Simulation summary

gas-phase dissociation ZnMe(tBu) → Zn(tBu) + CH3
functional: r2SCAN-D4//ωB97X-D3(BJ)
remark: not checked against measurements
0 K bond dissociation energy: 2.71 eV